DFT results

Crystal	System	Functional	Remark	Result
2H-aluminum nitride	complex formed by a Ti-on-Al substitution and a C-on-N substitution, charge +1, spin 1/2, about C3v symmetry	r2SCAN on HSE06 geometries	-	integrated spin density summed over all Al sites 0.02 electrons; integrated spin density summed over all C sites 0.59 electrons; integrated spin density summed over all N sites 0.19 electrons; integrated spin density summed over all Ti sites 0.20 electrons
bare tetragonal SrTiO3(001), SrO-ended	ordered monolayer of the amine C10H6F17N (R-NH2 → RNH2*, R = 1H,1H,2H,2H-perfluorodecyl)	BEEF-vdW on rev-vdW-DF2 geometries	not checked against measurements; a small difference, which magnifies errors	incremental reaction energy per added molecule (1.65 → 2.20 nm⁻², negative if exothermic) -1.2 eV; incremental reaction energy per added molecule (2.20 → 3.30 nm⁻², negative if exothermic) -1.3 eV